{"formula": "amorphous Si3N4 with 4.3×10¹⁴ cm⁻² NH2 and 4.3×10¹⁴ cm⁻² NH", "case": "reaction [C5H7O2]* + Ru(EtCp)(dmpd) → dmpd* + [C5H7O2]Ru(EtCp) (Ru(EtCp)(dmpd) = (2,4-dimethylpentadienyl)(ethylcyclopentadienyl)ruthenium) at a full inhibitor layer of acetylacetone (enol) (bound by Hacac + NH2* → C5H7O2* + NH3; 3.4 per nm²), less one molecule per cell,, 1.16 nm² supercell, gas pressure 10 Pa", "xc": "transition-state theory on HSE06-D3(BJ)//r2SCAN+rVV10", "remark": "not checked against measurements; crowded by its periodic images; from a constrained structure, not a true saddle; its edge-sharing tetrahedra may be unusually reactive; one patch of a glass that a learned potential made; the final products' energy is unknown; the slab has a lower form; with estimated vibrations", "log10 of the site-normalized net reaction rate in s⁻¹ at 150 °C, with competing channels neglected": -78.4, "log10 of the site-normalized net reaction rate in s⁻¹ at 250 °C, with competing channels neglected": -63.6, "log10 of the site-normalized net reaction rate in s⁻¹ at 350 °C, with competing channels neglected": -53.5}
{"formula": "a-SiO2 with a surface OH coverage of 4.1 per nm²", "case": "reaction C4H10O3P* + H2O → BuPO3H2 + OH* at a full inhibitor layer of butylphosphonic acid (bound by BuPO3H2 + OH* → PC4H10O3* + H2O; 3.4 per nm²), 1.45 nm² supercell, gas pressure 10 Pa", "xc": "transition-state theory on rev-vdW-DF2//r2SCAN+rVV10", "remark": "r2SCAN+rVV10 missed its lab check on layers' densities and losses; one patch of a glass that a learned potential made; the loss may only thin the layer; the saddle covers only part of the step; the slab has a lower form; the top comes before the co-reactant splits", "log10 of the site-normalized net reaction rate in s⁻¹ at 150 °C, with competing channels neglected": -6.5, "log10 of the site-normalized net reaction rate in s⁻¹ at 250 °C, with competing channels neglected": -5.0, "log10 of the site-normalized net reaction rate in s⁻¹ at 350 °C, with competing channels neglected": -4.0, "log10 of the site-normalized net reaction rate in s⁻¹ at 450 °C, with competing channels neglected": -3.3}
{"formula": "a-Al2O3 with a surface OH coverage of 7.2 per nm²", "case": "reaction [C4H12NSi]* + Mo(cht)(CO)3 → [C4H12NSi]Mo(cht)(CO)2* + CO (Mo(cht)(CO)3 = tricarbonyl(cycloheptatriene)molybdenum) at a full inhibitor layer of bis(dimethylamino)dimethylsilane (bound by SiMe2(NMe2)2 + H* → SiC4H12N* + C2H7N; 1.8 per nm²), 1.11 nm² supercell, gas pressure 10 Pa", "xc": "transition-state theory on ωB97M-V//r2SCAN+rVV10", "remark": "not checked against measurements; a spectator ligand has slipped on or left its metal; an unconfirmed saddle; one patch of a glass that a learned potential made; the slab has a lower form; with estimated vibrations", "log10 of the site-normalized net reaction rate in s⁻¹ at 150 °C, with competing channels neglected": -13.0, "log10 of the site-normalized net reaction rate in s⁻¹ at 250 °C, with competing channels neglected": -10.9, "log10 of the site-normalized net reaction rate in s⁻¹ at 350 °C, with competing channels neglected": -9.5}
{"formula": "bare W(110) surface", "case": "reaction HCOOH → O2CH* + H* (by O-H scission), 1.13 nm² supercell, gas pressure 10 Pa", "xc": "transition-state theory on rev-vdW-DF2//r2SCAN+rVV10", "remark": "this method missed its lab check on sticking probabilities; with estimated vibrations", "log10 of the site-normalized net reaction rate in s⁻¹ at 150 °C, with competing channels neglected": 4.6, "log10 of the site-normalized net reaction rate in s⁻¹ at 250 °C, with competing channels neglected": 4.5, "log10 of the site-normalized net reaction rate in s⁻¹ at 350 °C, with competing channels neglected": 4.5, "log10 of the site-normalized net reaction rate in s⁻¹ at 450 °C, with competing channels neglected": 4.5}
{"formula": "pristine (100) surface of TiN", "case": "reaction [C4H9S]* + SiH2I2 → I* + [C4H9S]SiH2I* at a full inhibitor layer of butanethiol (bound by BuSH → C4H9S* + ½ H2; 5.6 per nm²), less one molecule per cell,, 1.78 nm² supercell, gas pressure 10 Pa", "xc": "transition-state theory on optB88-vdW//r2SCAN+rVV10", "remark": "not checked against measurements; other bonds change too; the product can fall back, so it assumes a further step that takes 1 s; the reference layer relaxed to a lower form; with estimated vibrations", "log10 of the site-normalized net reaction rate in s⁻¹ at 250 °C, with competing channels neglected": -15.1, "log10 of the site-normalized net reaction rate in s⁻¹ at 400 °C, with competing channels neglected": -14.7, "log10 of the site-normalized net reaction rate in s⁻¹ at 550 °C, with competing channels neglected": -14.3}
{"formula": "bare Ru(0001)", "case": "reaction Si(nPr)Cl3 → SiC3H7* + Cl* + Cl* + Cl* (Si(nPr)Cl3 = trichloro(propyl)silane), 1.01 nm² cell, gas at 10 Pa", "xc": "transition-state theory on optB88-vdW//r2SCAN+rVV10", "remark": "r2SCAN+rVV10 missed its lab check on sticking probabilities; with estimated vibrations", "log10 of the site-normalized net reaction rate in s⁻¹ at 150 °C, with competing channels neglected": 1.9, "log10 of the site-normalized net reaction rate in s⁻¹ at 250 °C, with competing channels neglected": 1.4, "log10 of the site-normalized net reaction rate in s⁻¹ at 350 °C, with competing channels neglected": 1.0, "log10 of the site-normalized net reaction rate in s⁻¹ at 450 °C, with competing channels neglected": 0.8}
{"formula": "a-HfO2 with a surface OH coverage of 6.7 per nm²", "case": "reaction O-H* + Ru(EtCp)2 → O-Ru(EtCp)* + EtCpH (Ru(EtCp)2 = bis(ethylcyclopentadienyl)ruthenium) at a full inhibitor layer of bis(dimethylamino)dimethylsilane (bound by SiMe2(NMe2)2 + H* → SiC4H12N* + C2H7N; 1.7 per nm²), 1.19 nm² supercell, gas pressure 10 Pa", "xc": "transition-state theory on ωB97M-V//r2SCAN+rVV10", "remark": "not checked against measurements; a surface atom is drawn up, over an unknown barrier; an unconfirmed saddle; one patch of a glass that a learned potential made; the separated products may be too high; with estimated vibrations", "log10 of the site-normalized net reaction rate in s⁻¹ at 150 °C, with competing channels neglected": -42.1, "log10 of the site-normalized net reaction rate in s⁻¹ at 250 °C, with competing channels neglected": -34.4, "log10 of the site-normalized net reaction rate in s⁻¹ at 350 °C, with competing channels neglected": -29.2}
{"formula": "bare Cu(111) surface", "case": "reaction C2H5S* → C2H4 + SH* at a full inhibitor layer of ethanethiol (bound by EtSH → C2H5S* + ½ H2; 6.1 per nm²), 1.48 nm² supercell", "xc": "transition-state theory on optB88-vdW//r2SCAN+rVV10", "remark": "r2SCAN+rVV10 missed its lab check on layers' densities and losses; with estimated vibrations", "log10 of the site-normalized net reaction rate in s⁻¹ at 150 °C, with competing channels neglected": -5.0, "log10 of the site-normalized net reaction rate in s⁻¹ at 250 °C, with competing channels neglected": -1.5, "log10 of the site-normalized net reaction rate in s⁻¹ at 350 °C, with competing channels neglected": 0.8, "log10 of the site-normalized net reaction rate in s⁻¹ at 450 °C, with competing channels neglected": 2.6}
{"formula": "bare Mo(110) surface", "case": "reaction [C8H17S]* + Mo(CO)6 → [C8H17S]Mo(CO)5* + CO at a full inhibitor layer of 1-octanethiol (bound by OctSH → C8H17S* + ½ H2; 5.9 per nm²), less one molecule per cell,, 1.54 nm² supercell, gas pressure 10 Pa", "xc": "transition-state theory on r2SCAN+rVV10", "remark": "not checked against measurements; a structure isn't fully relaxed; from a constrained structure, not a true saddle; the final products' energy is unknown; the reference layer relaxed to a lower form; with estimated vibrations", "log10 of the site-normalized net reaction rate in s⁻¹ at 150 °C, with competing channels neglected": -33.1, "log10 of the site-normalized net reaction rate in s⁻¹ at 250 °C, with competing channels neglected": -27.5, "log10 of the site-normalized net reaction rate in s⁻¹ at 350 °C, with competing channels neglected": -23.6}